First-principles data

According to LDA, In3B5N8 (P3m1) has a volume per atom of 11 Å^3/atom. At the r²SCAN level, PdPt3S3Te (Pm) shows a volume per atom of 21 Å^3/atom. At the TPSS level, Mg3ZnTe4 (P-43m) (+2% biaxial strain in the (111) plane) shows a volume per atom of 34 Å^3/atom. According to r²SCAN, MoPAs (Cmc21) has a volume per atom of 16 Å^3/atom. At the LDA level, Cu2SbBr (P3m1) (2 GPa) shows a volume per atom of 22 Å^3/atom. According to PBE+D3(BJ), In3GaSe4 (Cm) has a volume per atom of 28 Å^3/atom. At the PBE level, the indium beryllium phosphide InBeP (P4/nmm) shows a volume per atom of 18 Å^3/atom. At the PBEsol level, Co2Si-type Ni2Ge shows a volume per atom of 11 Å^3/atom.